| Compound | Symmetry | System | Functional | Average distance between the defect P atom and 2 neighboring O atoms [angstrom] | Total magnetic moment (spin contribution) [μB] |
|---|---|---|---|---|---|
| HfSiO4 | I41/amd | P on Si's site next to a vacancy of Hf, charge -3, C2v symmetry | r²SCAN | 1.497 | 0 |